Computed values

r²SCAN predicts that InAl3Sb4 (space group Pmm2) (on the lattice of GaAl3Sb4) has an average DOS within approximately ±0.2 eV of the Fermi level of 0.550 states/eV per atom.

WC gives MnP-type platinum silicide (uniaxial [100] strain of +1%) an average DOS within approximately ±0.2 eV of the Fermi level of 0.235 states/eV per atom.

PW91 predicts that orthorhombic Ce-Au-Zn-Cu compound Ce4AuZnCu2 (space group Pmmm, orthorhombic) has an average DOS within approximately ±0.2 eV of the Fermi level of 2.278 states/eV per atom.

rVV10 predicts that a sheet of AsFe2I has an average DOS within approximately ±0.2 eV of the Fermi level of 0.670 states/eV per atom, a DOS spin polarization near E_F of 4.22 % and a largest on-site spin moment of 2.418 Bohr magnetons.

rSCAN gives monoclinic Ti2ZrMoC4 (titanium zirconium molybdenum carbide) (space group C2/m, monoclinic) (-1.5% isotropic strain within the (001) plane) an average DOS within approximately ±0.2 eV of the Fermi level of 0.326 states/eV per atom.

GGA-PBE predicts that orthorhombic AsCl2Cu3P2 (space group Fmm2, orthorhombic) (at 4.5 GPa) has an average DOS within approximately ±0.2 eV of the Fermi level of 0.327 states/eV per atom.

PBE+D3(BJ) gives 1T-platinum ditelluride an average DOS within approximately ±0.2 eV of the Fermi level of 0.420 states/eV per atom, an average Fermi velocity of 5.906 10⁵ m/s, a G_VRH of 42.54 GPa, an E_VRH of 106.8 GPa, an elastic modulus C11 of 164.7 GPa and an elastic modulus C12 of 53.44 GPa.

GGA-PBEsol predicts that orthorhombic C2Hf4N3Zr (space group Imm2, orthorhombic) (+1% isotropic strain within the (001) plane) has an average DOS within approximately ±0.2 eV of the Fermi level of 0.273 states/eV per atom.

GGA-PBE predicts that cubic In-Au-Sn compound InAu2Sn (space group F-43m, cubic) has an average DOS within approximately ±0.2 eV of the Fermi level of 0.481 states/eV per atom and an average Fermi velocity of 11.10 10⁵ m/s.

LDA predicts that rhombohedral ReSTe (space group R3m, rhombohedral) (at 6 GPa) has an average DOS within approximately ±0.2 eV of the Fermi level of 0.661 states/eV per atom and an average Fermi velocity of 3.724 10⁵ m/s.

WC gives full-Heusler Co2MnSb (remark: doubtful) an average DOS within approximately ±0.2 eV of the Fermi level of 0.506 states/eV per atom and a DOS spin polarization near E_F of -11.11 %.

GGA-PBEsol predicts that orthorhombic NbCrN2 (niobium chromium nitride) (space group Pmm2, orthorhombic) (ε = +2.4% along [001], all other strain components zero) has an average DOS within approximately ±0.2 eV of the Fermi level of 0.482 states/eV per atom, an average Fermi velocity of 2.529 10⁵ m/s, an energy relative to the unstrained structure of 10.25 meV/atom and a uniaxial normal stress (compression negative) of 14.56 GPa.

r²SCAN gives BaPbP (space group P-6m2) (on the lattice of SrPbP) an average DOS within approximately ±0.2 eV of the Fermi level of 0.317 states/eV per atom and an average Fermi velocity of 6.601 10⁵ m/s.

rev-vdW-DF2 gives trigonal FeS3SeW (space group P3m1, trigonal) (at 0.5 GPa) an average DOS within approximately ±0.2 eV of the Fermi level of 0.511 states/eV per atom, a DOS spin polarization near E_F of -43.94 % and a largest on-site spin moment of 1.516 Bohr magnetons.

RPBE predicts that cubic Sc3LaN (scandium lanthanum nitride) (space group Pm-3m, cubic) has an average DOS within approximately ±0.2 eV of the Fermi level of 1.480 states/eV per atom.

GGA-PBE predicts that orthorhombic VCrN2 (vanadium chromium nitride) (space group Pmm2, orthorhombic) (using the NbCrN2 cell parameters) has an average DOS within approximately ±0.2 eV of the Fermi level of 0.498 states/eV per atom, an average Fermi velocity of 2.404 10⁵ m/s, a DOS spin polarization near E_F of 5.90 % and a largest on-site spin moment of 0.637 Bohr magnetons.

RPBE gives Zr6NiTe2 (space group P-62m) an average DOS within approximately ±0.2 eV of the Fermi level of 0.631 states/eV per atom.

WC gives rock-salt LaS (space group Fm-3m) (at 1.5 GPa) an average DOS within approximately ±0.2 eV of the Fermi level of 0.538 states/eV per atom and an average Fermi velocity of 7.305 10⁵ m/s.

r²SCAN gives a sheet of WS2 an average DOS within approximately ±0.2 eV of the Fermi level of 0.391 states/eV per atom.

GGA-PBE predicts that cubic sodium disulfide (NaS) (space group Fm-3m, cubic) has an average DOS within approximately ±0.2 eV of the Fermi level of 1.823 states/eV per atom and an average Fermi velocity of 2.074 10⁵ m/s.

revTPSS predicts that Te (space group Pmma) (remark: doubtful: it relaxed to a cell whose proportions differ from the given one's by over 8%) has an average DOS within approximately ±0.2 eV of the Fermi level of 0.524 states/eV per atom, an average Fermi velocity of 11.37 10⁵ m/s and an energy difference ΔE with respect to the C2/m phase of 15.87 meV/atom.

GGA-PBEsol predicts that monoclinic Ru-Ni compound Ru2Ni (space group C2/m, monoclinic) (-1% isotropic strain within the (001) plane) has an average DOS within approximately ±0.2 eV of the Fermi level of 1.173 states/eV per atom, an energy relative to the unstrained structure of 4.033 meV/atom and a direction-averaged in-plane stress σ_ip (positive for tension) of -5.116 GPa.

BLYP predicts that Ta3Al5 (space group Pmmm) has an average DOS within approximately ±0.2 eV of the Fermi level of 0.500 states/eV per atom.

GGA-PBEsol predicts that PbSnAs2 (space group I-42d) (remark: doubtful) has an average DOS within approximately ±0.2 eV of the Fermi level of 0.164 states/eV per atom.

WC predicts that Ta3NbC4 (space group C2/m) (+1% biaxial strain in the (001) plane) has an average DOS within approximately ±0.2 eV of the Fermi level of 0.348 states/eV per atom.

r²SCAN predicts that Ti4AlSi3 (space group Pm) has an average DOS within approximately ±0.2 eV of the Fermi level of 0.504 states/eV per atom.

GGA-PBEsol gives a sheet of WMoTe4 (tungsten molybdenum telluride) (both in-plane lattice constants changed by -0.75%) an average DOS within approximately ±0.2 eV of the Fermi level of 0.203 states/eV per atom, an energy relative to the unstrained structure of 1.960 meV/atom and an average in-plane stress (tensile positive) of -1.020 N/m.

LDA gives hexagonal WNbSe4 (tungsten niobium selenide) (space group P-6m2, hexagonal) an average DOS within approximately ±0.2 eV of the Fermi level of 0.483 states/eV per atom.

GGA-PBEsol predicts that trigonal Co-Ni-Cu compound CoNi2Cu (space group P3m1, trigonal) has an average DOS within approximately ±0.2 eV of the Fermi level of 1.150 states/eV per atom, an average Fermi velocity of 2.584 10⁵ m/s, a DOS spin polarization near E_F of -68.50 %, a largest on-site spin moment of 1.625 Bohr magnetons, a Drude plasma energy ħω_p averaged over directions of 5.840 eV and an unscreened plasma energy in the basal plane of 6.150 eV.

GGA-PBE predicts that K2WCl6 (space group Fm-3m) has an average DOS within approximately ±0.2 eV of the Fermi level of 1.245 states/eV per atom, a G_VRH of 5.77 GPa, an E_VRH of 14.99 GPa, an elastic modulus C11 of 17.95 GPa, an elastic modulus C12 of 9.60 GPa and an elastic modulus C44 of 7.17 GPa.

GGA-PBE gives ZrSiGe2 (space group P3m1) an average DOS within approximately ±0.2 eV of the Fermi level of 0.551 states/eV per atom.

r2SCAN+rVV10 predicts that cubic Mn-Ag-Sn compound MnAg2Sn (space group Fm-3m, cubic) (using the MnRh2Sn cell parameters) has an average DOS within approximately ±0.2 eV of the Fermi level of 0.254 states/eV per atom, an average Fermi velocity of 9.165 10⁵ m/s, a DOS spin polarization near E_F of -28.20 % and a largest on-site spin moment of 3.931 Bohr magnetons.